Simulation summary

At the rev-vdW-DF2//r2SCAN+rVV10 level, the reaction Ge2H6(g) → GeH3* + GeH3* (dissociative adsorption) at the two atoms of the upper terrace's last dimer (bare Si and bare Si) on otherwise H-covered Si(001)-(2×1) with SB steps (rebonded) (cell cross-section 4.73 nm² parallel to the surface) (remark: r2SCAN+rVV10 missed its lab check on barriers) shows an activation energy from the adsorbed state of 0.47 eV, an ETS relative to separated reactants of 0.07 eV and a max(Ej − Ei) over all states i and later states j of the reaction path of 0.47 eV.
At the r2SCAN+rVV10 level, the reaction O-H* + InMe3 → O-InMe2* + CH4 (first ligand exchange) on amorphous SiO2 with a surface OH density of 4.1 nm⁻² (calculated in a cell of 1.45 square nanometers) (remark: this method missed its lab check on barriers; one patch of a glass that a learned potential made) shows an activation energy from the adsorbed state of 0.21 eV, a TS energy relative to isolated reactants of -0.63 eV and a reverse activation barrier Ea,r with respect to the adsorbed products of 1.41 eV.